Computed values

Calculations on a free-standing wurtzite (P6_3mc) GaN(10-10) slab with 6 cation layers (2×1 cell with bare faces: 1 Sc substituted for Ga, 33 Å² cell, dopants in the central layers) with one-shot HSE06 on r2SCAN+rVV10 orbitals and geometries (remark: not checked against measurements) yield a solution energy (taking up rock-salt ScN and giving off wurtzite GaN) of 1.005 eV per Sc.
With ωB97M-V//ωB97X-D3(BJ), we obtain for the product-side complex on the gas-phase ligand-exchange pathway from W(CH3)F5 + Al(CH3)3 to W(CH3)2F4 + Al(CH3)2F (singlet state) (remark: not checked against measurements) an enthalpy at 298 K relative to the separated reactants of -201.4 kJ/mol.